DFT results

formula & system & method & remark & C_Q(⁶⁷Zn) [MHz] & asymmetry η_Q of the quadrupole coupling tensor \\
\hline
low-density non-crystalline InGaZnO4 (mass density 5.24 g/cm³) & Zn atom (bonded to 4 O at 1.89 to 2.27 Å), defect-free, melt-quenched sample 7 & DFT (r2SCAN) & such values missed their lab check; a learned potential made the glass & 36.3 & 0.70 \\